B12 Cs3 H12 I1 [R3̄m] / DFT-r2SCAN / cesium phonon band centre: 47 cm^-1 / boron phonon band centre: 714 cm^-1 / hydrogen phonon band centre: 1363 cm^-1 / iodine phonon band centre: 67 cm^-1
Ag5 B1 S4 [Pmmn] / DFT-r2SCAN / silver phonon band centre: 83 cm^-1 / boron phonon band centre: 555 cm^-1 / sulfur phonon band centre: 256 cm^-1
Ba5 Cl1 O15 Re3 [P6₃cm] / DFT-r2SCAN / barium phonon band centre: 96 cm^-1 / rhenium phonon band centre: 202 cm^-1 / oxygen phonon band centre: 440 cm^-1 / chlorine phonon band centre: 108 cm^-1
alpha-Cs2MoO4 [Pnma] / DFT-r2SCAN / cesium phonon band centre: 58 cm^-1 / molybdenum phonon band centre: 283 cm^-1 / oxygen phonon band centre: 387 cm^-1
Li7 Nb1 O6 [R3] / DFT-r2SCAN / lithium phonon band centre: 440 cm^-1 / niobium phonon band centre: 245 cm^-1 / oxygen phonon band centre: 415 cm^-1
Cd1 In2 Se4 [I4̄2m] / r²SCAN+rVV10 / cadmium phonon band centre: 100 cm^-1 / indium phonon band centre: 125 cm^-1 / selenium phonon band centre: 145 cm^-1
SrMn2F6 [C2/m] / r²SCAN+U / strontium phonon band centre: 132 cm^-1 / manganese phonon band centre: 206 cm^-1 / fluorine phonon band centre: 251 cm^-1
Cr1 O8 P2 [C2/c] / DFT-r2SCAN / centroid of the phonon DOS: 515 cm^-1 / Debye temperature θ_D from the average phonon frequency: 989 K / largest gap in the phonon spectrum: 157 cm^-1 / zero-point energy: 95.8 meV/atom / specific heat at constant volume at 298 K: 0.713 kJ/(kg K)
Y10RhAl3 [P63/mmc] / DFT-r2SCAN / yttrium phonon band centre: 116 cm^-1 / rhodium phonon band centre: 111 cm^-1 / aluminum phonon band centre: 185 cm^-1
Bi2 O6 Te1 [P2₁/c] / DFT-r2SCAN / bismuth phonon band centre: 102 cm^-1 / tellurium phonon band centre: 253 cm^-1 / oxygen phonon band centre: 430 cm^-1
Bi1 In2 Ir1 O8 [Cmmm] / DFT-r2SCAN / bismuth phonon band centre: 147 cm^-1 / indium phonon band centre: 172 cm^-1 / iridium phonon band centre: 206 cm^-1 / oxygen phonon band centre: 437 cm^-1
K2ZnSi2O6 [C2221] / DFT-r2SCAN / potassium phonon band centre: 120 cm^-1 / zinc phonon band centre: 195 cm^-1 / silicon phonon band centre: 587 cm^-1 / oxygen phonon band centre: 488 cm^-1